Simulation summary

Formula, Space group, Case, Method, Computed band gap Eg [eV], observed
Zr3Ti3Ge2As, "P-62m, hexagonal", under biaxial strain of +1% in the (0001) plane, HISS, 0.00, -
Ca3GaAsO3, "P6_3/mmc, hexagonal", -, LDA, 0.73, -
MgCd2Hg2S5, "Imm2, orthorhombic", -, r2SCAN+SOC, 0.94, -
PtS, "P4_2/mmc, tetragonal", -, vdW-DF3-opt1, 0.43, band gap 0.64 eV (thermal gap)
Sc2Co5IrB4, "Cmmm, orthorhombic", -, HSE06, 0.00, -
Cs2AuCl, "R-3m, rhombohedral", -, vdW-DF2, 2.68, -
RbKAu2Se2, "P-3m1, trigonal", -, r2SCAN, 0.00, -
Ti2Pt2GeSi, "P-4m2, tetragonal", under biaxial strain of -2.4% in the (001) plane, HSE06, 1.53, -